Simulation summary

compound  symmetry  method  B$_{0}$ [GPa]
Cu$_{2}$GaBSe$_{4}$  I-4  PET-MAD-S 1.6 (machine-learned potential)  73
Pt$_{3}$Se$_{4}$Te$_{2}$  C2/m  rVV10  54
MnPd$_{5}$P  P4/mmm  PET-OMat-S (machine-learned potential)  150
ScPt$_{5}$Si  P4/mmm  PET-MAD-S 1.6 (machine-learned potential)  185
Rh$_{2}$PdAl  I4/mmm  PBEsol  224
Y$_{2}$SiSe  P4/mmm  PBEsol  79
GaAl$_{3}$AsSb$_{3}$  R3m  PET-OMat-S+D3(BJ) (machine-learned potential)  57
Pb$_{2}$LaTaO$_{6}$  R-3  SevenNet-0 (machine-learned potential)  90